Calculated properties

DFT-PBEsol run on AuAlS3 in Cc, (010) surface, 5.6 Å film finished: ionization potential (IP) = 6.19 eV
DFT-PBE run on Hf3N8Si3 in R3, neutral point defect V_N (next to 2 Si), 28-atom supercell finished: cell spin magnetic moment = 0.999 μ_B, largest single-site spin moment (m_max) = 0.098 μ_B
DFT-PBEsol run on GeSi5N8 in Pm, O substituting for N (site 3 of 8), 1 in 16 (remark: doubtful: the moment doesn't fit the electron count, so bands are partly filled on this k-mesh) finished: cell spin magnetic moment = 0.500 μ_B, largest single-site spin moment (m_max) = 0.072 μ_B
DFT-PBEsol run on zinc sulfide in Cm, neutral point defect V_S (site 5 of 5), supercell of 30 atoms, under sulfur-rich conditions finished: defect formation enthalpy ΔH_f = 3.66 eV
DFT-PBEsol run on ordered Zr0.5Ti0.5O2 in I-4m2, (100) surface plane, film 3.9 angstroms in thickness finished: electron affinity = 3.56 eV
PET-MAD-S 1.6 (machine-learned potential) run on CrB-type calcium monosilicide in Cmcm, (100) surface plane, film 13.5 angstroms in thickness finished: surface energy = 1.16 J/m^2
DFT (LDA) run on WMoTe4 in Pmn21, sheet, 1 layer finished: density of electronic states g(E) within roughly 0.2 eV on either side of the Fermi level = 0.187 states/eV per atom
PBE+D3(BJ) run on VSnS4 in P2/m, sheet, 2 layers (remark: doubtful: the cells may differ in a second way, such as a distortion that only some of them made, so their differences needn't come from the stated change) finished: density of electronic states g(E) within roughly 0.2 eV on either side of the Fermi level = 0.375 states/eV per atom, spin polarization around the Fermi energy = 70.82 %
DFT-PBEsol run on KMgN2Sc in P-4m2, point defect Sb_Mg, 1 out of 8 finished: energy of substitution = 2.99 eV
optB88-vdW run on hafnium germanate in Cmmm, (100) surface plane, film 13.1 angstroms in thickness finished: electron affinity = 7.19 eV
DFT-r2SCAN run on Ge2SiC in P3m1, (11-20) surface, 7.1 Å film finished: electron affinity = 4.54 eV
DFT-PBEsol run on BRbSe3 in P2_1/c, (010) surface plane, film 12.3 angstroms in thickness finished: electron affinity = 2.14 eV
DFT-PBE run on C15 V2Zr in Fd-3m, point defect Ru_V, 1 out of 16 (remark: doubtful) finished: density of electronic states g(E) within roughly 0.4 eV on either side of the Fermi level = 1.510 states/eV per atom
DFT-PBEsol run on Al2RhRu in P4/mmm finished: unit cell dimension a = 4.197 Å, length of lattice vector c = 2.978 Å
DFT-r2SCAN run on B20 CoGe in P213, Sn substituting for Ge, 1 in 16 (remark: doubtful: it includes the strain energy of another functional's geometry) finished: energy of substitution = 0.93 eV
DFT-PBE run on Cl6Cs2Ta in Fm-3m, (111) surface plane, film 6.1 angstroms in thickness finished: ⟨d_NN⟩ = 2.693 Å, height difference between the highest and lowest nuclei in the film = 2.794 Å, shortest interatomic distance = 2.428 Å
optB86b-vdW run on titanium digermanide in Immm, (010) surface plane, film 3.5 angstroms in thickness (remark: doubtful) finished: density of electronic states g(E) within roughly 0.2 eV on either side of the Fermi level = 0.223 states/eV per atom
DFT-PBE run on nickel monoaluminide in Pmmn, (001) surface plane, film 20.4 angstroms in thickness finished: density of electronic states g(E) within roughly 0.2 eV on either side of the Fermi level = 0.584 states/eV per atom
BLYP run on B2 MnNi finished: density of electronic states g(E) within roughly 0.2 eV on either side of the Fermi level = 0.764 states/eV per atom, spin polarization around the Fermi energy = -68.86 %, largest single-site spin moment (m_max) = 3.352 μ_B
PBE+D3(BJ) run on 1T-hafnium diselenide, point defect P_Se, doped with 25% phosphorus finished: unit cell dimension a = 3.671 Å, length of lattice vector c = 5.862 Å, avg. dopant–NN distance (3 neighbors) = 2.575 Å, per-atom volume change ΔV/V_0 = -6.189 %
DFT-PBE run on SnCd2Se2Te in P3m1, S substituting for Se (next to 3 Cd and 3 Sn), 1 in 8 (remark: doubtful: it includes the strain energy of another functional's geometry) finished: energy of substitution = 0.06 eV
DFT-PBEsol run on B2 W0.5Mo0.5 finished: density of electronic states g(E) within roughly 0.2 eV on either side of the Fermi level = 0.519 states/eV per atom, average band velocity magnitude at E_F = 6.421 10⁵ m/s
PET-OMAD-S (machine-learned potential) run on SnGe3 in P-4m2 finished: volume per atom = 25.6 Å^3/atom
DFT-PBEsol run on PbS2 in I4/mcm, neutral S vacancy, 24-atom cell finished: average outward breathing displacement of the defect's nearest neighbours = -0.167 Å, maximum host-atom displacement = 0.192 Å